{"compound": "half-Heusler LiZnAs", "space_group": "F-43m, #216", "system": "(110) slab", "method": "r2SCAN", "surface energy [J/m2]": 0.58}
{"compound": "ZrS", "space_group": "P4/nmm", "system": "(001) surface", "method": "r2SCAN", "surface energy [J/m2]": 0.35}